Q: What does DFT (PBE) give for GaN?
A: The rigidity modulus is 104 GPa and the elastic modulus is 260 GPa.
In experiments on it, the shear modulus is 118 GPa and the Young's modulus is 294 GPa.

Q: What does r²SCAN+rVV10 give for C6Cl2F4 (C2/m, no. 12)?
A: The lattice energy is 82.2 kJ mol⁻¹.

Task: estimate the DFT (r2SCAN) result for U7Si2P (I4mm, no. 107).
Answer: calculated band gap E_g 0.0 eV

Task: estimate the DFT (r2SCAN) result for NaPdPtZn3 (P-6m2, no. 187).
Answer: atomic volume 17 Å3/atom

Q: What does DFT (r2SCAN) give for KTaCl6 (P312, no. 149)?
A: The magnetization M is 0.0 μB/atom.

Q: What does DFT (r2SCAN) give for Ti5ReMn2 (I4/mmm, no. 139)?
A: The enthalpy of formation is -0.2 eV per atom.

Q: What does hybrid DFT (HSE06) give for Cs3BaCa2Bi3 (Pmmn, no. 59)?
A: The calculated band gap E_g is 1.5 eV.

Q: What does hybrid DFT (HSE06) give for Li3YI6 (C2, no. 5)?
A: The calculated band gap E_g is 4.1 eV.

Task: estimate the r²SCAN+rVV10 result for TlCuCrF6 (C2/c, no. 15).
Answer: max. atomic moment 2.35 μ_B, saturation magnetic polarisation J_s 0.00 T and energy by which FM order is favored over the best competing order -15 meV per magnetic atom

Q: What does DFT (r2SCAN) give for LiCoPdF6 (P42nm, no. 102)?
A: The enthalpy of formation is -2.2 eV per atom.

Task: estimate the DFT (r2SCAN) result for MgAlB2 (R3m, no. 160).
Answer: rigidity modulus 84 GPa and elastic modulus 205 GPa

Q: What does DFT (r2SCAN) give for MgVO3 (Pnma, no. 62)?
A: The enthalpy of formation is -2.7 eV per atom.

Task: estimate the DFT (r2SCAN) result for Y2Fe3Ga3Se12 (P63, no. 173).
Answer: atomic volume 26 Å3/atom

Task: estimate the DFT (PBE) result for CuS6 (C2, no. 5).
Answer: enthalpy of formation 0.0 eV per atom

Q: What does r²SCAN+rVV10 give for ErIrSb (F-43m, no. 216)?
A: The energy release (−ΔE) on reactive uptake of N2 is 4.04 eV per molecule.

Q: What does DFT (PBE) give for ordered Cs0.75K0.25Cl (Pm-3m, no. 221)?
A: The enthalpy of formation is -2.0 eV per atom.

Task: estimate the DFT (r2SCAN) result for EuPd2AuP (P4/nmm, no. 129).
Answer: enthalpy of formation -0.8 eV per atom

Task: estimate the DFT (PBE) result for Cs2Fe2O3Cl2 (R32, no. 155).
Answer: atomic volume 29 Å3/atom

Task: estimate the r²SCAN+D4 result for PH2Cl (P21, no. 4).
Answer: density ρ 1.67 g/cc and energy above the convex hull of competing phases 97 meV/atom

Task: estimate the r²SCAN+rVV10 result for CdPoO3 (Pnma, no. 62).
Answer: atomic volume 14 Å3/atom

Task: estimate the AFQMC on cohesion (against r²SCAN) result for CsRbO (F-43m, no. 216).
Answer: ΔE_coh (AFQMC − DFT) 0.04 eV per atom

Q: What does r²SCAN+rVV10 give for Li3LuI6 (P-31m, no. 162)?
A: The density ρ is 4.92 g/cc, the energy above the convex hull of competing phases is 3 meV/atom and the cohesive energy (E_coh) is 3.25 eV per atom.

Task: estimate the G0W0@r²SCAN result for orthorhombic SrSnO3 (Pnma) (gap: G0W0, wavelength: 589, thickness: 500).
Answer: calculated E_g (G0W0, target gap for shifting the spectrum) 4.20 eV
In experiments on it, the optical gap is 3.88 eV (298 K, direct allowed transition, undoped, UV-visible absorption).

Task: estimate the rev-vdW-DF2 result for NaNbOBr4 (C2, no. 5).
Answer: calculated band gap of the free-standing monolayer 1.62 eV

Q: What does r²SCAN+rVV10 give for TlCoF3 (P4/mmm, no. 123)?
A: The atomic volume is 14 Å3/atom.

Q: What does DFT (r2SCAN) give for Cs2Na(BF4)F2 (Pc, no. 7)?
A: The magnetization M is 0.0 μB/atom.

Task: estimate the PBEsol, harmonic result for Ta2NbBr7 (I4/mmm).
Answer: PBEsol frequency of the lowest zone-center optical mode (imaginary given as negative) 35 cm^-1, highest zone-centre vibrational frequency in PBEsol neglecting LO–TO splitting 283 cm^-1, min ω_ph(q) over cell-doubling q (PBEsol, < 0 if imaginary) -17 cm^-1, GGA-PBEsol frequency of the leading phonon instability (negative, 0 if absent) -17 cm^-1 and maximum phonon frequency (PBEsol) 286 cm^-1

Q: What does a learned potential, on a structure that the potential relaxed and DFT didn't give for Zr2NiSi2 (P4/mbm, no. 127)?
A: The MLIP-relaxed volume (no DFT relaxation) is 15.92 Å3/atom, the MLFF formation energy E_form of the MLFF-optimised structure without DFT re-optimisation is -0.824 eV per atom and the MLIP energy above competing phases (MLIP-relaxed structure, no DFT relaxation) is 121 meV/atom.

Q: What does r²SCAN+U give for CaMn6O12 (P-1, no. 2) (remark: the magnetic order is undecided)?
A: The magnetization M is 1.1 μB/atom.

Task: estimate the r²SCAN+U result for MnFe2HfO6 (R3, no. 146).
Answer: energy by which FM order is favored over the best competing order -158 meV per magnetic atom

Q: What does hybrid DFT (HSE06) give for TlMoCl4 (C2/m)?
A: The calculated E_g (direct) is 3.44 eV and the density ρ is 4.20 g/cc.

Q: What does DFT (r2SCAN) give for BaAgPdRuO5 (Pmmm, no. 47)?
A: The atomic volume is 14 Å3/atom.